Simulation summary

With DFT-PBE, we obtain for GaP (constrained to the GaAs lattice) an isotropic Poisson ratio (VRH) of 0.102, a speed of sound (longitudinal, polycrystalline) of 5.220 km s⁻¹, a polycrystalline transverse sound velocity of 3.476 km s⁻¹ and a θD from the mean sound velocity of 393.6 K. In the lab, unstrained GaP (F-43m) shows a Poisson's ratio of 0.31 (single crystal), a longitudinal speed of sound of 6.33 km/s and a transverse speed of sound of 3.75 km/s. In the lab, unstrained GaP (sphalerite, F-43m) shows a Debye temperature of 446 K.